Calculated properties

formula  system  functional  remark  E_VBM − E_VBM(wurtzite), aligned at the anions [eV]  E_CBM − E_CBM(wurtzite), aligned at the anions [eV]
Mg-Ta codoped zincblende AlN with 16.7% and 8.33% of the cations replaced, respectively  relaxed lattice parameters and positions (zero stress), one Al36Mg8Ta4N48 SQS, no configurational averaging  HSE06 on r2SCAN+rVV10 geometries  not checked against measurements  0.53  -0.89
rock salt AlN with Y on 25% of the cation sites  stress-free, one quasi-random Al36Y12N48 cell  HSE06 on r2SCAN+rVV10 geometries  not checked against measurements  0.60  -0.36
Li-Ga co-doped h-BN-like ZnO (8.33% Li, 8.33% Ga of cation sites), constrained to be planar  relaxed lattice parameters and positions (zero stress), one Zn40Li4Ga4O48 SQS, no configurational averaging  HSE06 on r2SCAN+rVV10 geometries  not checked against measurements  -0.03  0.10
GaN:Mg (layered hexagonal, planarity enforced, Mg = 6.25% of cations, compensating V_N = 2.08% of N sites)  relaxed lattice parameters and positions (zero stress), one Ga45Mg3N47 SQS, no configurational averaging  HSE06 on r2SCAN+rVV10 geometries  not checked against measurements  0.51  0.24
layered hexagonal (held flat) Al0.83Sc0.17N with Lu on 8.33% of the cation sites  stress-free, one quasi-random Al36Sc8Lu4N48 cell  HSE06 on r2SCAN+rVV10 geometries  not checked against measurements  1.36  -0.44
ytterbium-doped AlN, hexagonal BN-like polymorph with planarity enforced, 25% cation-site doping  relaxed lattice parameters and positions (zero stress), one Al36Yb12N48 SQS, no configurational averaging  HSE06 on r2SCAN+rVV10 geometries  not checked against measurements; 4f levels left out  1.20  -0.24
ZB GaN containing 16.7% erbium (cation basis)  relaxed lattice parameters and positions (zero stress), one Ga40Er8N48 SQS, no configurational averaging  HSE06 on r2SCAN+rVV10 geometries  not checked against measurements; 4f levels left out  -0.07  -0.14
rock salt Al0.67Sc0.33N with Ga on 33.3% of the cation sites  stress-free, one quasi-random Sc16Al16Ga16N48 cell  HSE06 on r2SCAN+rVV10 geometries  not checked against measurements  0.83  -0.69